1. ZnH₄C₄O₄ (zinc succinate) (space group C2/c, monoclinic): DFT-r2SCAN average QTAIM atomic volume of Zn 11.2 Å3, average QTAIM atomic volume of H 6.5 Å3, average QTAIM atomic volume of C 6.8 Å3, average QTAIM atomic volume of O 16.9 Å3
2. SrCaAgSn (space group F4̄3m, cubic): DFT-r2SCAN average QTAIM atomic volume of Sr 20.1 Å3, average QTAIM atomic volume of Ca 15.8 Å3, average QTAIM atomic volume of Ag 33.8 Å3, average QTAIM atomic volume of Sn 46.0 Å3
3. RbFeTeO₆ (space group P312, trigonal): r2SCAN+U average QTAIM atomic volume of Rb 27.0 Å3, average QTAIM atomic volume of Fe 6.4 Å3, average QTAIM atomic volume of Te 8.8 Å3, average QTAIM atomic volume of O 15.2 Å3
4. FrAg₄Cl₇ (space group Immm, orthorhombic): r2SCAN+rVV10 average QTAIM atomic volume of Fr 41.1 Å3, average QTAIM atomic volume of Ag 17.1 Å3, average QTAIM atomic volume of Cl 26.8 Å3
5. MgCO₃ (magnesium carbonate) (space group P321, trigonal): DFT-r2SCAN average QTAIM atomic volume of Mg 4.9 Å3, average QTAIM atomic volume of C 2.8 Å3, average QTAIM atomic volume of O 13.1 Å3
6. Cs₂HF (space group R3̄m, rhombohedral): r2SCAN+rVV10 average QTAIM atomic volume of Cs 38.4 Å3, average QTAIM atomic volume of H 18.8 Å3, average QTAIM atomic volume of F 17.9 Å3
7. Fr₂C₂O₄·H₂O (space group C2/c, monoclinic): DFT-r2SCAN average QTAIM atomic volume of Fr 40.3 Å3, average QTAIM atomic volume of H 2.0 Å3, average QTAIM atomic volume of C 5.6 Å3, average QTAIM atomic volume of O 18.5 Å3
8. Y₅SiS₄ (space group I4/m, tetragonal): DFT-r2SCAN average QTAIM atomic volume of Y 15.4 Å3, average QTAIM atomic volume of Si 32.4 Å3, average QTAIM atomic volume of S 27.6 Å3
9. ScCrRh₄Al₂ (space group P4/mmm, tetragonal): DFT-r2SCAN average QTAIM atomic volume of Sc 9.1 Å3, average QTAIM atomic volume of Cr 9.9 Å3, average QTAIM atomic volume of Rh 20.3 Å3, average QTAIM atomic volume of Al 6.6 Å3
10. TlBiSnS3 (space group P21/m): r2SCAN+rVV10 average QTAIM atomic volume of Tl 29.3 Å3, average QTAIM atomic volume of Bi 21.9 Å3, average QTAIM atomic volume of Sn 22.7 Å3, average QTAIM atomic volume of S 27.3 Å3
11. Sc₁₂MoC₇ (space group R3̄, rhombohedral): DFT-r2SCAN average QTAIM atomic volume of Sc 13.4 Å3, average QTAIM atomic volume of Mo 13.0 Å3, average QTAIM atomic volume of C 17.3 Å3
12. LuOs₃B₂ (space group P6/mmm, hexagonal): DFT-r2SCAN average QTAIM atomic volume of Lu 13.3 Å3, average QTAIM atomic volume of Os 17.0 Å3, average QTAIM atomic volume of B 7.2 Å3
13. MnAuSe₂ (space group Ibam, orthorhombic): r2SCAN+rVV10 average QTAIM atomic volume of Mn 11.3 Å3, average QTAIM atomic volume of Au 24.9 Å3, average QTAIM atomic volume of Se 28.3 Å3
14. Ho₄Ni₂InGe₄ (space group C2/m, monoclinic): DFT-r2SCAN average QTAIM atomic volume of Ho 16.6 Å3, average QTAIM atomic volume of Ni 15.3 Å3, average QTAIM atomic volume of In 27.1 Å3, average QTAIM atomic volume of Ge 22.3 Å3
15. Ba₃Pd₂In₉ (space group Immm, orthorhombic): DFT-r2SCAN average QTAIM atomic volume of Ba 28.0 Å3, average QTAIM atomic volume of Pd 25.1 Å3, average QTAIM atomic volume of In 28.0 Å3
16. Sr4Bi2Sb (space group I-42d): r2SCAN+rVV10 average QTAIM atomic volume of Sr 21.9 Å3, average QTAIM atomic volume of Bi 55.8 Å3, average QTAIM atomic volume of Sb 54.7 Å3